Ba2La2Cu2Se3S3 (Pm), 1 + 1 superlattice by PET-MAD-S 1.6 (machine-learned potential) => compression modulus 46 GPa
orthorhombic Ni2CuSn (Amm2, no. 38) by TM (remark: doubtful: it includes the strain energy of another functional's geometry) => ΔE_f -0.21 eV atom⁻¹
orthorhombic Zr2PtCo3Si2Ge2 (Pmm2, no. 25), 1 + 1 superlattice by DFT-HSE06 => density of states N(E) averaged over approximately E_F ± 0.4 eV 0.309 states/eV per atom
Cu3Ag3In2 (R-3m), 1 + 1 superlattice by DFT-PBEsol => compression modulus 116 GPa
CrSCl, ultrathin sheet by TM => largest on-site spin moment 2.967 μ_B
orthorhombic ordered Ba0.5Ca0.5Mg0.75Cd0.25 (Cmm2, no. 35), 2 + 2 superlattice by r²SCAN+SOC => density of states N(E) averaged over approximately E_F ± 0.4 eV 0.845 states/eV per atom
trigonal Ti3Mn3O (P-31m, no. 162), 2 + 2 superlattice by DFT-PBEsol => net magnetization 1.18 μ_B/atom
orthorhombic CrWB8 (Pmn2_1, no. 31), 2 + 2 superlattice by r²SCAN+rVV10 => calculated band gap 0.00 eV